crystal	system	functional	remark	change in enthalpy on reaction, ΔH, at 298 K [eV]
reaction 1/2 [Ta(CH3O)5]2(g) + 5 Al(C2H5)3(g) → Ta(s) + 5 Al(C2H5)2(CH3O)(g) + 5/2 C2H4(g) + 5/2 C2H6(g)	-	ωB97M-V with measured sublimation enthalpies	this method missed its lab check	0.35
reaction of gaseous TiBr4 with 4 SiH4(g) to give solid TiSi2, 2 SiBr2(g) and 8 H2(g)	-	ωB97M(2) with measured sublimation enthalpies and rev-vdW-DF2's formation energy of the solid	the same calculation in ωB97M-V missed its lab check	2.24
reaction of MoOCl3(g) with 3/2 CH3OH(g) to form Mo(s), 3/2 HCHO(g), 1/2 O2(g) and 3 HCl(g)	-	ωB97M(2) with measured sublimation enthalpies	the same calculation in ωB97M-V missed its lab check	3.64
reaction 3 Mo((CH3)3CN)2(N(CH3)2)2(g) + SiH3CH3(g) → Mo3Si(s) + 6 CH3C(CH2)CH3(g) + 6 CH3NCH2(g) + HCN(g) + 17/2 H2(g) + 5/2 N2(g)	-	ωB97M(2) with measured sublimation enthalpies and rev-vdW-DF2's formation energy of the solid	the same calculation in ωB97M-V missed its lab check	8.37
reaction 2 Ru(acac)3(g) + 21/2 [AlH(CH3)2]2(g) → Ru2Al3(s) + 4 AlH2(acac)(g) + 14 Al(CH3)3(g) + 2 Hacac(g) + 11/2 H2(g)	Hacac: acetylacetone (enol), acac: acetylacetonate	ωB97M-V with measured sublimation enthalpies and rev-vdW-DF2's formation energy of the solid	this method missed its lab check	-4.59
reaction Rh(C2H4)2Cp(g) + 20 O3(g) → Rh(s) + 9 CO2(g) + 9/2 H2(g) + 20 O2(g) + 2 H2O(g)	-	ωB97M-V with measured sublimation enthalpies	this method missed its lab check	-81.25
reaction 5 MoO2Br2(g) + 4 Si2Cl6(g) + 17 H2(g) → Mo5Si3(s) + 5 SiBr2Cl2(g) + 14 HCl(g) + 10 H2O(g)	-	CCSD(T) with measured sublimation enthalpies and rev-vdW-DF2's formation energy of the solid	-	-3.21
reaction Co(Me-amd)2(g) + 2 SiH4(g) → CoSi2(s) + HMe-amd(g) + CH3NCNCH3(g) + 1/2 C2H4(g) + 4 H2(g)	HMe-amd: N,N'-dimethylacetamidine, Me-amd: N,N'-dimethylacetamidinate	ωB97M(2) with measured sublimation enthalpies and rev-vdW-DF2's formation energy of the solid	the same calculation in ωB97M-V missed its lab check	-1.03
reaction RuH2(PF3)4(g) + 3/2 [Al(CH3)2Cl]2(g) + 1/2 H2(g) → RuAl(s) + 2 Al(CH3)3(g) + 4 PF3(g) + 3 HCl(g)	-	ωB97M(2) with measured sublimation enthalpies and rev-vdW-DF2's formation energy of the solid	the same calculation in ωB97M-V missed its lab check	6.95
net ALD reaction W(C6H6)2(g) + 2 SiH3N(CH3)2(g) → WSi2(s) + 4 H2(g) + 6 C2H2(g) + 2 CH3NCH2(g)	-	ωB97M(2) with measured sublimation enthalpies and rev-vdW-DF2's formation energy of the solid	the same calculation in ωB97M-V missed its lab check	12.67
deposition of solid Ru from gaseous Ru(PF3)5 and H2 by Ru(PF3)5 + 15 H2 → Ru + 5 PH3 + 15 HF, with all other species gaseous	-	CCSD(T) with measured sublimation enthalpies	-	9.10
reaction Ti(N(CH3)2)3Cp(g) + 8 Al(CH3)2Cl(g) + 9/2 H2(g) → Al3Ti(s) + AlCp(g) + 4 Al(CH3)Cl2(g) + 3 CH3NCH2(g) + 12 CH4(g)	-	CCSD(T) with measured sublimation enthalpies and rev-vdW-DF2's formation energy of the solid	-	-1.65
the reaction Pt(CH3)2(CO)2(g) + SiH3N(CH3)2(g) → PtSi(s) + CH3NCH2(g) + 2 CO(g) + 2 H2(g) + 2 CH3(g)	-	ωB97M-V with measured sublimation enthalpies and rev-vdW-DF2's formation energy of the solid	this method missed its lab check	2.78
the reaction MoI4(g) + 9 SiH2Cl2(g) → MoSi2(s) + SiI4(g) + 6 SiHCl3(g) + 6 H2(g)	-	ωB97M-V with measured sublimation enthalpies and rev-vdW-DF2's formation energy of the solid	this method missed its lab check	-4.81
reaction Cu(P(CH3)3)(acac)(g) + 3/2 [AlI3]2(g) + 7/2 H2(g) → CuAl2(s) + Al(acac)I2(g) + P(CH3)3(g) + 7 HI(g)	acac: acetylacetonate	ωB97M(2) with measured sublimation enthalpies and rev-vdW-DF2's formation energy of the solid	the same calculation in ωB97M-V missed its lab check	5.62
reaction of gaseous NbI5 with 13/4 SiH3N(CH3)2(g) to give solid NbSi2, 5/4 SiI4(g), 13/4 CH3NCH2(g) and 13/2 H2(g)	-	ωB97M-V with measured sublimation enthalpies and rev-vdW-DF2's formation energy of the solid	this method missed its lab check	1.16
reaction 3 RhCl(PF3)2(g) + 11/2 SiH3CH3(g) → Rh3Si4(s) + 6 PF3(g) + 3/2 SiCl2(g) + 33/4 H2(g) + 11/2 CH3(g)	-	ωB97M(2) with measured sublimation enthalpies and rev-vdW-DF2's formation energy of the solid	the same calculation in ωB97M-V missed its lab check	5.50
the reaction Ta(CH3O)5(g) + 4 SiH3Cl(g) → TaSi2(s) + 2 SiCl2(g) + 5 CO(g) + 27/2 H2(g)	-	CCSD(T) with measured sublimation enthalpies and rev-vdW-DF2's formation energy of the solid	-	9.71
reaction 1/2 [CoCl2]2(g) + 6 SiHCl3(g) → CoSi(s) + 5 SiCl4(g) + 3 H2(g)	-	ωB97M(2) with measured sublimation enthalpies and rev-vdW-DF2's formation energy of the solid	the same calculation in ωB97M-V missed its lab check	-2.89
reaction 6 Al(CH3)3(g) + 1/2 [ScBr3]2(g) → Al3Sc(s) + 3 AlBr(g) + 18 CH3(g)	-	ωB97M-V with measured sublimation enthalpies and rev-vdW-DF2's formation energy of the solid	this method missed its lab check	35.97
reaction Ta((CH3)3CN)(N(CH3)2)3(g) + 9/2 [AlH(CH3)2]2(g) → Al3Ta(s) + 6 Al(CH3)3(g) + (CH3)3CNH2(g) + 3 CH3NCH2(g) + 5 H2(g)	-	ωB97M-V with measured sublimation enthalpies and rev-vdW-DF2's formation energy of the solid	this method missed its lab check	5.10
reaction Ir(C2H4)2(acac)(g) + 3/2 N2H4(g) → Ir(s) + 2 C2H4(g) + 3 HCN(g) + 2 CO(g) + 5 H2(g)	acac: acetylacetonate	CCSD(T) with measured sublimation enthalpies	-	3.93
the reaction Ni(CH2CHCH2)2(g) + Si2H6(g) → NiSi2(s) + 2 CH3CHCH2(g) + 2 H2(g)	-	ωB97M(2) with measured sublimation enthalpies and rev-vdW-DF2's formation energy of the solid	the same calculation in ωB97M-V missed its lab check	-2.12
reaction RhCp(CO)2(g) + 17/14 Al(CH3)3(g) + 1/2 H2(g) → RhAl(s) + 3/14 Al(CH3)2Cp(g) + CpH(g) + 2 CO(g) + 15/7 CH4(g)	-	ωB97M(2) with measured sublimation enthalpies and rev-vdW-DF2's formation energy of the solid	the same calculation in ωB97M-V missed its lab check	-1.85